Simulation summary

non-crystalline In$_{40}$O$_{60}$, In-site Mn by hybrid DFT (HSE06) (remark: this method missed its lab check; a learned potential made the glass; only 2 of 6 sites gave a value) → trap level σ over sites (vertical transition +1 → +2, energies from E$_{v}$) 0.24 eV
non-crystalline Al$_{25}$Si$_{12.5}$O$_{62.5}$, vacant O site by hybrid DFT (HSE06) (remark: this method missed its lab check; a learned potential made the glass; HSE06 spreads holes too much in silica; often inside a band) → trap level σ over sites (vertical transition 0 → +1, energies from E$_{v}$) 0.31 eV, trap level σ over sites (vertical transition -1 → -2, energies from E$_{v}$) 0.36 eV
non-crystalline Zr$_{33.33}$O$_{66.67}$, interstitial C by hybrid DFT (HSE06) (remark: this method missed its lab check; a learned potential made the glass; only 2 of 6 sites gave a value) → trap level σ over sites (vertical transition +2 → +1, energies from E$_{v}$) 0.01 eV, trap level σ over sites (vertical transition 0 → -1, energies from E$_{v}$) 0.54 eV
amorphous Al2O3, V on Al's site by hybrid DFT (HSE06) (remark: this method missed its lab check; a learned potential made the glass) → trap level σ over sites (vertical transition +2 → +1, energies from E$_{v}$) 0.54 eV, trap level σ over sites (vertical transition +1 → 0, energies from E$_{v}$) 0.72 eV, trap level σ over sites (vertical transition 0 → +1, energies from E$_{v}$) 0.47 eV, trap level σ over sites (vertical transition -1 → 0, energies from E$_{v}$) 0.40 eV
non-crystalline Zr$_{18.18}$Al$_{18.18}$O$_{63.64}$, Al-site Pb by hybrid DFT (HSE06) (remark: this method missed its lab check; a learned potential made the glass) → trap level σ over sites (vertical transition +1 → 0, energies from E$_{v}$) 0.40 eV, trap level σ over sites (vertical transition 0 → +1, energies from E$_{v}$) 0.37 eV, trap level σ over sites (vertical transition 0 → -1, energies from E$_{v}$) 0.45 eV, trap level σ over sites (vertical transition -1 → 0, energies from E$_{v}$) 0.31 eV
non-crystalline Al$_{50}$N$_{50}$, Al-site P by hybrid DFT (HSE06) (remark: this method missed its lab check in oxides; a learned potential made the glass; only 3 of 6 sites gave a value) → trap level σ over sites (vertical transition -1 → 0, energies from E$_{v}$) 0.13 eV
non-crystalline Hf$_{12.5}$Al$_{25}$O$_{62.5}$, Al-site Bi by hybrid DFT (HSE06) (remark: this method missed its lab check; a learned potential made the glass) → trap level σ over sites (vertical transition +2 → +1, energies from E$_{v}$) 0.28 eV, trap level σ over sites (vertical transition +1 → +2, energies from E$_{v}$) 0.36 eV, trap level σ over sites (vertical transition +1 → 0, energies from E$_{v}$) 0.35 eV, trap level σ over sites (vertical transition 0 → +1, energies from E$_{v}$) 0.43 eV, trap level σ over sites (vertical transition -1 → 0, energies from E$_{v}$) 0.53 eV
amorphous Si2N2O, Pb on Si's site by hybrid DFT (HSE06) (remark: this method missed its lab check in oxides; a learned potential made the glass; only 3 of 6 sites gave a value) → trap level σ over sites (vertical transition -2 → -1, energies from E$_{v}$) 0.70 eV